Simulation summary

According to PBE0-D3(BJ)//ωB97X-D3(BJ), the reactant complex (RC) of the protolysis Ta(OH)Cl<sub>4</sub>(g) + H<sub>2</sub>O(g) → Ta(OH)<sub>2</sub>Cl<sub>3</sub>(g) + HCl(g) (S = 0) (remark: not checked against measurements) has an enthalpy at 298 K relative to the separated reactants of -70.2 kJ/mol.
According to r2SCAN-D4//ωB97X-D3(BJ), the reactant complex (RC) of the protolysis TaBr<sub>5</sub>(g) + PH<sub>3</sub>(g) → Ta(PH<sub>2</sub>)Br<sub>4</sub>(g) + HBr(g) (S = 0) (remark: not checked against measurements) has an enthalpy at 298 K relative to the separated reactants of -62.1 kJ/mol.
At the PBE0-D3(BJ)//ωB97X-D3(BJ) level, the reactant complex of the gas-phase insertion MoHCp(CO)3 + SiH2 → Mo(SiH3)Cp(CO)3 (S = 0) (remark: not checked against measurements) shows an enthalpy at 298 K relative to the separated reactants of -74.3 kJ/mol.
According to ωB97M-V//ωB97X-D3(BJ), the pre-reactive complex for gas-phase ligand exchange between WO<sub>2</sub>(CH<sub>3</sub>)Cl and Al(CH<sub>3</sub>)<sub>3</sub> to form WO<sub>2</sub>(CH<sub>3</sub>)<sub>2</sub> and Al(CH<sub>3</sub>)<sub>2</sub>Cl (S = 0) (remark: not checked against measurements) has an enthalpy at 298 K relative to the separated reactants of -74.4 kJ/mol.
According to PW6B95-D3(BJ)//ωB97X-D3(BJ), a gas-phase ZrCl<sub>4</sub> + SiHCl → Zr(SiHCl<sub>2</sub>)Cl<sub>3</sub> insertion intermediate (singlet, containing both reactant and product bonds, off the reaction pathway) (remark: not checked against measurements) has an enthalpy at 298 K relative to the separated reactants of -112.4 kJ/mol.
At the PW6B95-D3(BJ)//ωB97X-D3(BJ) level, the initial complex formed between WO(OH)Cl3 and H2O in the gas phase before protolytic cleavage to WO(OH)2Cl2 and HCl (singlet) (remark: not checked against measurements) shows an enthalpy at 298 K relative to the separated reactants of -63.8 kJ/mol.
At the r2SCAN-D4//ωB97X-D3(BJ) level, the product complex for the gas-phase ligand-exchange reaction WH<sub>3</sub>F<sub>3</sub> + AlH<sub>3</sub> → WH<sub>4</sub>F<sub>2</sub> + AlH<sub>2</sub>F (S = 0) (remark: not checked against measurements) shows an enthalpy at 298 K relative to the separated reactants of -249.3 kJ/mol.
At the PBE0-D3(BJ)//ωB97X-D3(BJ) level, the reactant complex of the gas-phase silylation Mo(N(CH3)2)4 + SiH2Cl2 → Mo(N(CH3)2)3(SiHCl2) + HN(CH3)2 (S = 0) (remark: not checked against measurements) shows an enthalpy at 298 K relative to the separated reactants of -17.8 kJ/mol.
At the ωB97M-V//ωB97X-D3(BJ) level, the product complex of the gas-phase ligand exchange Pt(CH2CHCH2)2 + SiCl(CH3)3 → Pt(CH2CHCH2)Cl + Si(CH2CHCH2)(CH3)3 (singlet) (remark: not checked against measurements) shows an enthalpy at 298 K relative to the separated reactants of -14.1 kJ/mol.
At the r2SCAN-D4//ωB97X-D3(BJ) level, an intermediate of the gas-phase protolysis Ru(dmpd)2 + HI → Ru(dmpd)I + Hdmpd (singlet, whose only reacting bonds are the old Ru-C and the new H-C; Hdmpd: 2,4-dimethyl-1,3-pentadiene, dmpd: 2,4-dimethylpentadienyl) (remark: not checked against measurements) shows an enthalpy at 298 K relative to the separated reactants of -4.7 kJ/mol.
At the PBE0-D3(BJ)//ωB97X-D3(BJ) level, the reactant-complex minimum on the gas-phase potential energy surface for the oxidative addition Ni(CO)<sub>3</sub> + H<sub>2</sub>S → NiH(SH)(CO)<sub>3</sub> (S = 0) (remark: not checked against measurements) shows an enthalpy at 298 K relative to the separated reactants of -48.6 kJ/mol.
At the PW6B95-D3(BJ)//ωB97X-D3(BJ) level, an intermediate of the gas-phase ligand exchange Ir(Me-amd)(CO)2 + Si2H6 → IrH(CO)2 + CH3NC(CH3)N(CH3)SiH2SiH3 (singlet, whose only reacting bonds are the old Ir-N and the new Ir-H; Me-amd: N,N'-dimethylacetamidinate) (remark: not checked against measurements) shows an enthalpy at 298 K relative to the separated reactants of -57.1 kJ/mol.
At the PBE0-D3(BJ)//ωB97X-D3(BJ) level, an intermediate of the gas-phase reaction Ru(cyclo[CHCHCHCHN])(EtCp) + Si(NH2)4 → Ru(cyclo[CHCHCHCHN])(NH2) + Si(NH2)3(cyclo[C(CH2CH3)CHCHCHCH]) (singlet, with both the old and the new bonds; second reactant: a molecular model of an amino group; surface modeled: silicon nitride) (remark: not checked against measurements) shows an enthalpy at 298 K relative to the separated reactants of 190.4 kJ/mol.
At the PBE0-D3(BJ)//ωB97X-D3(BJ) level, the product complex of the gas-phase protolysis Ir(Me-amd)(CO)2 + HCOOH → Ir(HCOO)(CO)2 + HMe-amd (singlet; HMe-amd: N,N'-dimethylacetamidine, Me-amd: N,N'-dimethylacetamidinate) (remark: not checked against measurements) shows an enthalpy at 298 K relative to the separated reactants of -87.1 kJ/mol.
At the PW6B95-D3(BJ)//ωB97X-D3(BJ) level, the product complex of the gas-phase protolysis Ta((CH3)3CN)(N(CH3)2)3 + CH3OH → Ta((CH3)3CN)(N(CH3)2)2(CH3O) + HN(CH3)2 (singlet) (remark: not checked against measurements) shows an enthalpy at 298 K relative to the separated reactants of -108.4 kJ/mol.
At the r2SCAN-D4//ωB97X-D3(BJ) level, the product complex of the gas-phase reaction Mo(N(CH3)2)4 + cyclo[NHSiH2NHSiH2] → Mo(cyclo[NSiH2NHSiH2])(N(CH3)2)3 + HN(CH3)2 (singlet; second reactant: a molecular model of a silazane ring of two Si; surface modeled: silicon nitride) (remark: not checked against measurements; a structure keeps a stray imaginary mode) shows an enthalpy at 298 K relative to the separated reactants of -39.0 kJ/mol.
At the r2SCAN-D4//ωB97X-D3(BJ) level, the reactant complex (RC) of the protolysis Nb(CH<sub>3</sub>O)Cl<sub>4</sub>(g) + CH<sub>3</sub>OH(g) → Nb(CH<sub>3</sub>O)<sub>2</sub>Cl<sub>3</sub>(g) + HCl(g) (S = 0) (remark: not checked against measurements) shows an enthalpy at 298 K relative to the separated reactants of -79.3 kJ/mol.
At the PW6B95-D3(BJ)//ωB97X-D3(BJ) level, the product complex of the gas-phase abstraction Ti(CH3CH(CH3)O)4 + OH → Ti(CH3CH(CH2)O)(CH3CH(CH3)O)3 + H2O (doublet) (remark: not checked against measurements) shows an enthalpy at 298 K relative to the separated reactants of -84.4 kJ/mol.
According to PW6B95-D3(BJ)//ωB97X-D3(BJ), the product complex of the gas-phase abstraction MoH2(EtCp)2 + OH → MoH2(cyclo[C(CHCH3)CHCHCHCH])(EtCp) + H2O (calculated as a doublet) (remark: not checked against measurements) has an enthalpy at 298 K relative to the separated reactants of -144.8 kJ/mol.
At the PW6B95-D3(BJ)//ωB97X-D3(BJ) level, the reactant complex of the gas-phase ligand exchange PtH2(CH3)Cp + AlH3 → PtH3Cp + AlH2(CH3) (S = 0) (remark: not checked against measurements) shows an enthalpy at 298 K relative to the separated reactants of -56.7 kJ/mol.
At the PW6B95-D3(BJ)//ωB97X-D3(BJ) level, the reactant complex of the gas-phase abstraction Sc(Me-amd)3 + H → Sc(CH3NC(CH2)NCH3)(Me-amd)2 + H2 (doublet; Me-amd: N,N'-dimethylacetamidinate) (remark: not checked against measurements) shows an enthalpy at 298 K relative to the separated reactants of -3.6 kJ/mol.
According to PBE0-D3(BJ)//ωB97X-D3(BJ), the product adduct Zr(N(CH<sub>3</sub>)<sub>2</sub>)3(CH<sub>3</sub>O)···HN(CH<sub>3</sub>)<sub>2</sub> of the gas-phase protolysis of Zr(N(CH<sub>3</sub>)<sub>2</sub>)4 by CH<sub>3</sub>OH (S = 0) (remark: not checked against measurements) has an enthalpy at 298 K relative to the separated reactants of -126.2 kJ/mol.
At the ωB97M-V//ωB97X-D3(BJ) level, the reactant complex of the gas-phase protolysis Pt(MeCp)(CH3)2F + HF → Pt(MeCp)(CH3)F2 + CH4 (S = 0) (remark: not checked against measurements) shows an enthalpy at 298 K relative to the separated reactants of -67.9 kJ/mol.
According to r2SCAN-D4//ωB97X-D3(BJ), the product complex for the gas-phase ligand-exchange reaction RuOF<sub>4</sub> + AlI<sub>3</sub> → RuOF<sub>3</sub>I + AlFI<sub>2</sub> (S = 0) (remark: not checked against measurements) has an enthalpy at 298 K relative to the separated reactants of -219.9 kJ/mol.